r2SCAN meta-GGA predicts that W₂TiSe₄Te₂ (No. 156) has a density of states within about 0.2 eV of the Fermi level of 0.294 states/eV per atom. TM predicts that AuAg (Fd-3m) (remark: doubtful) has a density of states within about 0.2 eV of the Fermi level of 0.306 states/eV per atom.